Simulation summary

AlGa3P4 [Amm2]; PBEsol+D3(BJ); energy of mixing from AlP and GaP in the P42/mnm structure: 2.591 meV/atom
AlGaP2 [Pmn21]; GFN1-xTB (tight binding); energy of mixing from AlP and GaP in the P42/mnm structure: -41.92 meV/atom